Calculated properties

When Ta migration by the vacancy mechanism in IrO2 in P42/mnm (on Ir's site, paired with a vacancy of Ir) is calculated with PBEsol on r²SCAN geometries (remark: not checked against measurements), the solute–vacancy binding energy (positive = attractive) is 1.10 eV. When vacancy-assisted cadmium migration in IrSi (iridium monosilicide) in Pnma (substitutional on the Si site, paired with a Si vacancy, b < a < c setting) is calculated with optB86b-vdW on r²SCAN geometries (remark: not checked against measurements), the solute–vacancy binding energy (positive = attractive) is 0.44 eV.